With HSE06 on r2SCAN+rVV10 geometries, we obtain for Pca21-phase ZrO2 with Ce on 6.25% of cation sites, the Ce dopants taking adjacent cation planes normal to the polar phase's c axis in succession (tetragonal-phase-mediated homogeneous ferroelectric switching, Zr30Ce2O64 supercell, zero external stress) (remark: not checked against measurements) a switching barrier of 28.9 meV per formula unit. Calculations on a Si atom (in C3H8Si; bonded to 3 C, and to N of the surface) of reacted SiMe3Cl (split into C3H8Si (on N and Si), H (on N) and Cl (on Si)) on clean (0001) surface of β-Si3N4 (surface concentration Γ = 0.67 nm⁻²) with r2SCAN+rVV10 (remark: the surface is metastable, as it has a lower form; other products may be lower) yield a shortest bond length Si-C of 1.86 Å, a longest bond length Si-C of 1.88 Å, a bond length Si-N (to the surface) of 1.80 Å and a height above the adsorbate-free surface's top heavy atom of 1.4 Å. Calculations on a Zn atom (bonded to 4 O; 3.89 Å from the defect) at an O vacancy holding two H (charge 0; as two H on metals; the missing O was bonded to 2 Ga and 1 Zn; nearest metals Ga at 1.7 Å, Ga at 1.9 Å, Zn at 2.0 Å, Zn at 3.8 Å and In at 3.9 Å) in amorphous InGaZnO4 with LAK on r2SCAN geometries (remark: such values missed their lab check; a learned potential made the glass) yield a quadrupole coupling C_Q of ⁶⁷Zn of 17.0 MHz. With LAK on r2SCAN geometries, we obtain for an O atom (bonded to 3 In and 1 Ga at 2.13 to 2.20 Å) in amorphous In-Ga-Zn oxide (In:Ga:Zn = 5:1:3) (defect-free, quenched sample 4) (remark: such values missed their lab check; a learned potential made the glass) a quadrupole coupling C_Q of ¹⁷O of -1.67 MHz.